DFT results

Cs2NiH4(100) [I4/mmm, no. 139], film 12.2 angstroms in thickness / DFT (LDA) / CBM depth below vacuum: 1.70 eV